DFT results

Compound & Symmetry & Functional & Remark & Formation enthalpy [eV/atom] \\
\hline
hexagonal TaPt6Si4 & P-6m2 & r²SCAN & - & -0.56 \\
rhombohedral Ba2PI & R3m & r²SCAN & - & -1.74 \\
hexagonal Zr4AlAsN2 & P-6m2 & SCAN & - & -1.38 \\
monoclinic Cd2Sn2AsP3 & C2 & WC & - & -0.10 \\
orthorhombic Cs2SeF2BrCl3 & Fmm2 & PET-MAD-S 1.6 (machine-learned potential) & - & -1.68 \\
ZrAl7 & Fm-3m & PET-MAD-S 1.6 (machine-learned potential) & - & -0.22 \\
cubic ZnGa7 & Fm-3m & GGA-PBEsol & - & 0.03 \\
VPtGa & F-43m & PET-OMAD-S (machine-learned potential) & - & -0.41 \\
RbLi2AsBr6 & R-3 & PET-OMAD-S (machine-learned potential) & - & -1.27 \\
orthorhombic AgCNTe & Pnnm & HSE & - & 0.31 \\
Hf3InN & Cmcm & r2SCAN+SOC & doubtful: it includes the strain energy of another functional's geometry & -0.97 \\
monoclinic Sb3InSe2S2Te2 & Cm & PET-OMat-S+D3(BJ) (machine-learned potential) & - & -0.31 \\
tetragonal TiNbIn & I4mm & HSE & - & -0.07 \\
K2BeGeTe4 & I-4 & PET-OMat-S (machine-learned potential) & - & -0.56 \\
cubic LiMgCuSn & F-43m & PET-OMAD-S (machine-learned potential) & - & -0.25 \\
monoclinic KRbTl2O2 & Cm & r²SCAN & - & -1.09 \\